DFT results

Within PBEsol on HSE06 geometries, Cl on O's site next to Li on Ga's site in β-Ga2O3 (C2/m) (charge 0, spin 1/2, on the Ga site with 4 O at a mean 1.84 Å and the O site with 3 Ga at a mean 1.91 Å, about C1 symmetry, nucleus: Cl with 1 Li at 2.27 Å and 2 Ga at 2.33 to 2.35 Å, part of the defect, 3.01 Å from the atom with the most spin) (remark: the isotropic part lacks core polarization; in a test radical the isotropic part was over 25% off the all-electron value) is found to have an isotropic ³⁵Cl hyperfine coupling a of 2.62 MHz and an axial ³⁵Cl hyperfine coupling b (A∥ = a + 2b) of 4.65 MHz. Within HSE06, substitutional phosphorus on the tellurium site in cubic ZnTe (in its lowest form at each charge) (remark: not checked against measurements) is found to have an isotropic principal value of the elastic dipole (positive if it expands the crystal) (charge -1, Fermi level at the valence band top) of -6.2 eV. A random atom in amorphous In-Ga-Zn oxide (In:Ga:Zn = 1:1:4) (defect-free) was studied in r²SCAN ΔSCF (remark: not checked against measurements; a learned potential made the glass), where its core-level O 1s binding-energy shift (relative to its element's mean in the defect-free film, mean over the 3 sites where it's bonded to 1 In, 2 Ga and 1 Zn) equals 0.29 eV, its core-level O 1s binding-energy shift (relative to its element's mean in the defect-free film, mean over the 6 sites where it's bonded to 1 In, 1 Ga and 1 Zn) equals -0.08 eV, its core-level O 1s binding-energy shift (relative to its element's mean in the defect-free film, mean over the 4 sites where it's bonded to 1 In, 1 Ga and 2 Zn) equals 0.17 eV and its core-level Zn 2p binding-energy shift (relative to its element's mean in the defect-free film, mean over 12 sites) equals 0.00 eV. the gas-phase reaction Ga(C$_2$H$_5$)$_2$(CH$_3$O) + CH$_3$OH → Ga(C$_2$H$_5$)(CH$_3$O)$_2$ + C$_2$H$_6$ was studied in ωB97M-V//ωB97X-D3(BJ) (remark: this method missed its lab check on activation energies), where its activation enthalpy at 298 K (from separated reactants, singlet path) equals 45.9 kJ/mol. Within r²SCAN+rVV10, W(CO)$_6$/Ti(0001), clean surface (coverage 0.84 per nm², intact) (remark: this method missed its lab check; may include a change of the slab's magnetic state; the slab's magnetism is unchecked; the slab's magnetism is probably much exaggerated) is found to have an adsorption energy (negative if bound) of -11.39 eV. Within rev-vdW-DF2, an ordered monolayer of the carboxylic acid C13H23F3O2 (R-COOH → RCOO* + ½ H2, R = 12,12,12-trifluorododecyl) on adsorbate-free RuAl(110) (3.19 molecules per nm², 2 per cell) (remark: this kind of calculation missed its lab check; r2SCAN+rVV10's magnetism here may be an artefact; such tilts were far too large) is found to have a mean tilt of the tails from the surface normal of 55.5 degrees. Vacancy-assisted diffusion of substitutional gallium on nitrogen sites in TiAlN$_2$ (I4$_1$/amd) (an ordered alloy) was studied in RPBE on r²SCAN geometries (remark: not checked against measurements), where its solute-vacancy binding energy (positive if they attract) equals 0.94 eV. Within HSE06//r²SCAN+rVV10, a single Co atom adsorbed on monolayer MoSe$_2$ (remark: the same calculation in r2SCAN+rVV10 missed its lab check on barriers; assumes that the spin changes freely along the path) is found to have a hopping diffusion barrier in the easiest direction of 0.125 eV. A C atom (in C2H6Ga; bonded to 3 H and Ga; C-Ga 1.95 Å) of the adsorbed product of the step O-H* + GaMe3 → O-GaMe2* + CH4 on hydroxylated cubic bixbyite In$_2$O$_3$(111) (3.4 bridging OH/nm²) (coverage 0.56 per nm²) was studied in HSE06 ΔSCF on r²SCAN+rVV10 geometries (remark: its lab check passed, but had no case like this; the product may have lower forms), where its core-level C 1s binding energy (from the vacuum level of the adsorbate-free surface, calibrated to one measured line) equals 287.72 eV. Within PW6B95-D3(BJ)//ωB97X-D3(BJ), the gas-phase oxidative addition IrCp + HI → IrHCpI (remark: the same calculation in ωB97M-V missed its lab check on transition metals' reaction enthalpies; strong spin-orbit coupling is left out) is found to have a reaction enthalpy at 298 K of -376.6 kJ/mol. Cl on O's site in amorphous In-Ga-Zn oxide (In:Ga:Zn = 1:3:6) (at an O site originally bonded to Ga at 1.83 Å, Zn at 2.04 Å, In at 2.13 Å) was studied in HISS (remark: a learned potential made the glass; not checked against measurements; one site in one model), where its Fermi level, counted upwards from the conduction band minimum, at which the ion takes two electrons and parts into a neutral O vacancy and a distant ion (charge +1) equals 0.39 eV. Within LAK with a full core hole on r²SCAN geometries, an O atom (neighbours In at 2.04 Å (which has 6 O), In at 2.08 Å (6 O), In at 2.19 Å (6 O)) in amorphous mixed oxide of indium, gallium and zinc in the atomic proportions 3:1:2 (defect-free, quenched sample 7, 1 eV broadening, energy scale calibrated to ZnO's measured peak) (remark: such values missed their lab check; a learned potential made the glass) is found to have an onset of the O K-edge absorption (where the cross-section reaches 0.25 Mb) of 531.52 eV, a centroid of the O K-edge absorption (over 528 to 548 eV) of 538.24 eV, a peak energy of the O K-edge absorption (1st of 2 peaks) of 533.5 eV and a peak energy of the O K-edge absorption (2nd of 2 peaks) of 537.5 eV.